{"compound": "tetragonal Zr5Al13Ge2(110)", "space_group": "I4/m", "method": "r2SCAN", "electron work function [eV]": 3.85}
{"compound": "monoclinic CaHf2ZrN4(210)", "space_group": "P21/m", "method": "r2SCAN", "electron work function [eV]": 1.79}
{"compound": "hexagonal Ni8In4MoTe8(0001)", "space_group": "P63/mmc", "method": "r2SCAN+rVV10", "electron work function [eV]": 4.21}
{"compound": "hexagonal Pd2Bi3(0001)", "space_group": "P63/mmc", "method": "r2SCAN", "electron work function [eV]": 4.13}
{"compound": "orthorhombic MnFe3N4(120)", "space_group": "Pmc21", "method": "r2SCAN", "electron work function [eV]": 4.36}
{"compound": "NdNiO3", "space_group": "Pnma", "system": "(121) surface", "method": "r2SCAN", "electron work function [eV]": 5.84}
{"compound": "Ti3V2Si3", "space_group": "P63/mcm", "system": "(10-12) surface", "method": "r2SCAN", "electron work function [eV]": 4.25}
{"compound": "tetragonal LaRh2Si2(105)", "space_group": "I4/mmm", "method": "r2SCAN", "electron work function [eV]": 3.34}
{"compound": "tetragonal ScTiW2(001)", "space_group": "P4/nmm", "method": "r2SCAN", "electron work function [eV]": 3.57}
{"compound": "RhIrSb", "space_group": "Pnma", "system": "(103) surface", "method": "r2SCAN", "electron work function [eV]": 4.72}
{"compound": "monoclinic Sc5HfN4(100)", "space_group": "C2/m", "method": "r2SCAN", "electron work function [eV]": 2.59}
{"compound": "hexagonal Laves phase MgCo2(10-10)", "method": "r2SCAN", "electron work function [eV]": 3.77}
{"compound": "B19 MoIr(011)", "method": "r2SCAN", "electron work function [eV]": 4.63}
{"compound": "monoclinic TiRe2FeAl2(010)", "space_group": "C2/m", "method": "r2SCAN", "electron work function [eV]": 4.51}
{"compound": "rhombohedral CoNi3P8(0001)", "space_group": "R-3", "system": "NSP calculation", "method": "r2SCAN", "electron work function [eV]": 5.13}
{"compound": "rhombohedral Cs13Pd5C12(11-20)", "space_group": "R-3", "method": "r2SCAN", "electron work function [eV]": 1.70}
{"compound": "cubic Co2WAl(110)", "space_group": "Fm-3m", "method": "r2SCAN", "electron work function [eV]": 4.95}
{"compound": "hexagonal Hf5Sb3(21-30)", "space_group": "P63/mcm", "method": "r2SCAN", "electron work function [eV]": 4.20}
{"compound": "monoclinic LaGa4Ge2(100)", "space_group": "C2", "method": "r2SCAN", "electron work function [eV]": 3.93}
{"compound": "tetragonal MnCo4Al5(211)", "space_group": "P4/m", "method": "r2SCAN", "electron work function [eV]": 4.73}
{"compound": "tetragonal Ta3W2Sb(001)", "space_group": "P4/nmm", "method": "r2SCAN+rVV10", "electron work function [eV]": 4.78}
{"compound": "tetragonal Y2PdAu3(110)", "space_group": "P4mm", "method": "LDA", "electron work function [eV]": 3.94}
{"compound": "B20 PtAl(210)", "space_group": "P213", "method": "r2SCAN", "electron work function [eV]": 4.93}
{"compound": "Zr4MoGe3", "space_group": "I4/mcm", "system": "(111) surface", "method": "r2SCAN", "electron work function [eV]": 3.92}